Task: estimate the r2SCAN with the gap of HSE06, with independent particles result for 4H-SiC (P63mc).
Answer: k_film(532 nm) 0.00 and 532 nm refractive index (RI) of the film 2.58

Q: What does r2SCAN with the gap of HSE06, with independent particles give for SrHg3Ti4O12 (C2/m)?
A: The k_film(532 nm) is 0.00 and the 532 nm refractive index (RI) of the film is 2.48.